Simulation summary

1. Rb₂Na₂Pb₄SbAs₃ [No. 8], -1% (001) biaxial strain: DFT (PBEsol) total energy per atom referenced to zero strain 0.907 meV per atom, average of the two in-plane principal stresses (tension taken as positive) -0.453 GPa
2. Sr₂Ag₂CuO₂Se₂ [No. 139]: MACE-MPA-0 (machine-learned potential) bulk modulus B0 60 GPa
3. uranium diantimonide [No. 129]: AM05 net spin moment 0.0 μB/atom
4. NiZnC₄N₄ [No. 132]: PBEsol+DMFT calculated VBM–CBM gap 4.0 eV
5. Mo₂S₂SeTe, 2D form, +0.8% equibiaxial in-plane strain: HSE06 hybrid DFT mean nearest-neighbour (NN) spacing 2.460 angstrom, vertical distance between the top and bottom atoms 3.486 angstrom, shortest bond length from Te to its first coordination sphere 2.691 angstrom, longest Te bond length in the first coordination shell 2.696 angstrom
6. KBe2F5 [C2], -1% uniaxial strain along [001]: HSE06 hybrid DFT calculated VBM–CBM gap 9.5 eV
7. Hf₃ZrC₃N [No. 38]: LAK density of states within about 0.2 eV of the Fermi energy 0.149 states/eV per atom
8. B2 TiRu [Pm-3m], -1.5% uniaxial strain along [111]: HSE06 hybrid DFT calculated VBM–CBM gap 0.0 eV; vs lab value: unstrained TiRu (B2, Pm-3m): band gap 0 eV (a metal, no gap)
9. C₃₁H₁₉N₃ [No. 9], at 3 GPa: rVV10 calculated minimum direct energy gap 2.050 eV
10. Pd₃Al [No. 65], lattice parameters set to Ni₃Al values: DFT-LDA density of states within about 0.2 eV of the Fermi energy 0.378 states/eV per atom
11. CuAu2In2 [P-3m1]: PET-OMat-S (machine-learned potential) minimum optical phonon frequency ω_min at the Γ point (imaginary modes negative) 39.17 cm^-1
12. Zn₂Ge [No. 225]: LDA+SOC calculated VBM–CBM gap 0.0 eV
13. AlGaSnBi₂ [No. 129]: DFT (PBEsol) V/N 26 Å³ per atom
14. CsSbSeTe [No. 160]: PET-OMAD-S (machine-learned potential) (remark: without LO-TO splitting) ω_max(Γ) 162 cm^-1
15. CaIn₂Sb [No. 123], at 4.5 GPa: WC density of states within about 0.2 eV of the Fermi energy 0.437 states/eV per atom
16. Ti₄Co [No. 72]: DFT (PBEsol) density of states within about 0.2 eV of the Fermi energy 1.346 states/eV per atom
17. ZnSn₄Se₅ [No. 166]: PET-OMat-S (machine-learned potential) V/N 26 Å³ per atom
18. Ni₂AgCu₅ [No. 12], -2% (010) biaxial strain: r2SCAN meta-GGA net spin moment 0.1 μB/atom
19. CaAuZn₂Ga [No. 107]: rev-vdW-DF2 density of states within about 0.2 eV of the Fermi energy 0.457 states/eV per atom
20. CoAl₆Ge₂ [No. 190]: r2SCAN meta-GGA density of states within about 0.4 eV of the Fermi energy 0.410 states/eV per atom
21. FeNi₂Te₄ [No. 12], +0.5% (100) biaxial strain: DFT (PBEsol) unit-cell parameter a 12.22 angstrom, cell parameter along the b axis 3.889 angstrom, c lattice constant 6.625 angstrom, density ρ 8.417 g/cm^3, mean nearest-neighbour (NN) spacing 2.554 angstrom, shortest bond length from Ni to its first coordination sphere 2.546 angstrom
22. C₄H₉NO₂Te [No. 2]: rVV10 E_f -0.4 eV atom⁻¹
23. δ-Al3Ni2 [P-3m1]: rSCAN density of states within about 0.2 eV of the Fermi energy 0.242 states/eV per atom
24. Ni3Ti-type TiPt₃, +1% (101̄0) biaxial strain: PET-OMAD-S (machine-learned potential) total energy per atom referenced to zero strain 3.976 meV per atom, average of the two in-plane principal stresses (tension taken as positive) 4.223 GPa